Task: estimate the HSE result for B on Si's site with added H near the interface of SiO2 on Si(001) (0.6 Å into the Si from interface 1) (remark: one site in one model; shallow levels aren't counted).
Answer: stable charge across the gap of Si 0.00 e